1. otherwise H-covered Si(001)-2×1, band of the rock of SiH3 bonded to Ge (2 modes per cell) at the reacting site after the step SiH4(g) → SiH3* + H* (at the two atoms of one dimer (bare Ge and bare Ge)), 2.4 nm² cell: rev-vdW-DF2 (remark: the product may have lower forms) harmonic wavenumber (intensity-weighted mean) 487 cm-1
2. elementary step cyclo[CH(O)CH2CHCHCHCH]* + O* -> cyclo[CCH2CH(O)CHCHCH]* + OH* on the Mo(110) surface: RPBE//rev-vdW-DF2 (remark: not checked against measurements) reaction energy (each species adsorbed separately) 0.75 eV
3. polar orthorhombic ZrO2 (space group 29) with cation-site Al at 6.25% and compensating O vacancies on 1.56% of the O sublattice, (001) film with εxx = εyy = 0% in the film plane, one Zr30Al2O63 SQS supercell, homogeneous reversal via space group Pbcm, O atoms traversing the cation planes: r2SCAN+rVV10 (remark: not checked against measurements) switching barrier 132.0 meV per formula unit, energy of the reversed state relative to the start, with the dopants left in place 16.0 meV per formula unit, spontaneous polarization (half the charge switched along c) 73.6 μC/cm²
4. the reaction CH2CN* → CH2* + CN* on Si-terminated IrSi(011) (axes b < a < c): r2SCAN+rVV10//rev-vdW-DF2 (remark: the same calculation in rev-vdW-DF2 missed its lab check; the barrier may be far too high, as the path may not begin at the reactant's lowest pose) activation barrier from the adsorbed reactant 1.59 eV
5. O vacancy (V_O) in an MIM stack of amorphous Al2O3 with Ru(0001) electrodes, N = 10.5×10¹³ cm⁻², a-Al2O3 site coordinated to 3 Al, 3.6 Å from the electrode's outermost plane at interface 2: r2SCAN (remark: one site in one model) shortest distance across the vacancy, Al-Al 2.64 Å
6. bare Cu(111) vs. a-HfO2 (6.7 OH/nm²), initial uptake of tetrakis(tert-butoxo)hafnium after the inhibitor 3-hexyne (100 Pa; a layer with a one-molecule gap in each cell wherever it stays), precursor supplied at 10 Pa: transition-state theory on rev-vdW-DF2//r2SCAN+rVV10 (no better than guessing on published processes) (remark: this method missed its lab check on sticking probabilities; first steps on ideal surfaces, not a film's selectivity; one patch of a glass that a learned potential made; the limits are for a further step that takes 1 s or no time; this approach missed its lab check on selectivity; uptake on Cu(111) is rough) lower limit of log10 of the uptake rate on Cu(111) over that on HfO2 (350 °C) -9.4, upper limit of log10 of the uptake rate on Cu(111) over that on HfO2 (350 °C) -5.1
7. wurtzite AlN with Sc on 8.33% of the cation sites, (0001) film at -3% biaxial strain, one quasi-random Al44Sc4N48 cell: r2SCAN+rVV10 mean Bader charge of Al 2.50 e, mean Bader charge of Sc 1.86 e, mean Bader charge of N -2.45 e
8. alpha-silicon nitride (P31c), interstitial Ti, under the most favourable growth conditions for the dopant, Δμ_Ti = -1.67 eV relative to the elemental phase: r2SCAN with HSE06 band edges (remark: a lower state may be missing; not checked against measurements) formation energy with Fermi level at valence band top (charge +2) -2.38 eV, formation energy with Fermi level at valence band top (charge +1) 1.29 eV, formation energy with Fermi level at valence band top (charge 0) 5.87 eV, formation energy with Fermi level at valence band top (charge -1) 11.39 eV, formation energy with Fermi level at valence band top (charge -3) 21.77 eV, formation energy with Fermi level in mid gap 3.75 eV
9. reaction Al(Me-amd)(C2H5)* → Al(C2H5)* + Me-amd* on Al-terminated RuAl(100), Me-amd: N,N'-dimethylacetamidinate: rev-vdW-DF2 Al-N distance in the transition state (breaking bond) 2.91 Å, magnitude of the transition state's imaginary frequency (rigid slab) 58 cm-1, net Bader charge on the adsorbate in the transition state -1.32 e, zero-point correction to the forward barrier 0.01 eV
10. Si-N bond breaking by aqueous N(CH3)4⁺/OH⁻ etchant in the Si nitride model cluster Si(NHSiH3)2F-NHSiH3, associative mechanism, 3 additional explicit waters, preformed etchant complex at 1 mol/L: r2SCAN-D4/SMD//B3LYP-D4 (remark: this method missed its lab check; the change with temperature is unreliable; ωB97M-V's Si-N barriers are far below those from measured etch rates) log10 of the Eyring rate per bond in s⁻¹ (80 °C, 1 mol/L of preassociated etchant) 6.6
11. polar orthorhombic Hf0.5Zr0.5O2 (space group 29) with cation-site Gd at 12.5% and compensating O vacancies on 3.12% of the O sublattice, (111) thin film under 0% epitaxial strain, equal biaxial, one Hf14Zr14Gd4O62 SQS supercell, single-domain, Cartesian 1 along the longest lattice vector of the polar cell, 3 along +P with fluorite as the zero of polarization: PBEsol (remark: not checked against measurements) piezoelectric constant e33 -0.63 C/m², piezoelectric constant e31 -0.01 C/m², piezoelectric constant e32 -0.98 C/m², piezoelectric constant e15 0.23 C/m², piezoelectric constant e24 0.77 C/m²
12. bond scission of adsorbed RhI3 that gives RhI2* and I* on rhodium (111): RPBE//rev-vdW-DF2 (remark: this method puts whole depositions too far uphill) reaction energy (each species adsorbed separately) -0.10 eV
13. Lu3Ni6Si2 (Im-3m), r2SCAN structure: LAK + Boltzmann transport with a constant mean free path (remark: the same calculation in r2SCAN missed its lab check) apparent carrier density from the size of the mean Hall coefficient at 295 K 0.318 ×10²² cm⁻³, Hall mobility at 295 K per nm of mean free path 3.31 cm²/(V s)
14. m-hafnium dioxide, interstitial N, charge +3, atom: N with 2 O at 1.28 to 1.29 Å and 3 Hf at 2.45 to 2.95 Å, part of the defect: r2SCAN Bader charge of N (ground state) 0.54 e
15. amorphous Al2O3 with 7.2 OH groups/nm², surface O atom (bonded to 2 Al, and to Ti of the adsorbate; 1.8 Å below the adsorbate-free surface's top heavy atom) beside intact adsorbed TiBr4, adsorption density 0.90 nm⁻²: r2SCAN+rVV10 (remark: one small patch, and a learned potential made the glass; the surface is metastable, as it has a lower form; partly dissociated, with a bond stretched by over 18%; a bond of the surface opens) shortest bond length O-Al 1.85 Å, longest bond length O-Al 1.88 Å, bond length O-Ti (to the adsorbate) 2.04 Å
16. scission of the bond to H in gaseous (CF3)2C=CH2 yielding (CF3)2CCH, parent molecule: hexafluoroisobutene: CCSD(T)//ωB97X-D3(BJ) (remark: not checked against measurements) bond dissociation energy at 0 K 4.86 eV